{"formula": "a-InGaZnO4 at a low density of 5.24 g/cm³", "case": "Ga atom (bonded to 4 O; 3.65 Å from the defect) at interstitial H (charge -1; as H on metal; nearest metals Zn at 1.6 Å, Zn at 1.7 Å, Ga at 3.0 Å, In at 3.1 Å and Zn at 3.1 Å)", "xc": "r2SCAN", "remark": "not checked against measurements; a learned potential made the glass; usually not the lowest form at this charge; includes a lasting rearrangement of the glass; without the cell's charged background, about 0.2 eV higher per unit of positive charge; with the core hole its sign may differ", "initial-state Ga 1s binding-energy shift (relative to its element's mean in the defect-free film) [eV]": -0.16, "initial-state Ga 1s binding-energy shift (relative to the same atom without the defect) [eV]": -0.20}
{"formula": "amorphous Ga2O3", "case": "Ga atom (neighbours O at 1.82, 1.90, 1.99, 2.00 and 2.01 Å; nearest metal Ga at 2.89 Å; 2.43 Å from the defect) at interstitial H (charge +1; as a hydroxyl; nearest metals Ga at 2.4 Å, Ga at 2.5 Å, Ga at 2.6 Å, Ga at 2.6 Å and Ga at 2.7 Å)", "xc": "r2SCAN", "remark": "not checked against measurements; a learned potential made the glass; without the cell's charged background, about 0.2 eV higher per unit of positive charge; with the core hole its sign may differ", "initial-state Ga 1s binding-energy shift (relative to its element's mean in the defect-free film) [eV]": 0.38, "initial-state Ga 1s binding-energy shift (relative to the same atom without the defect) [eV]": 0.30}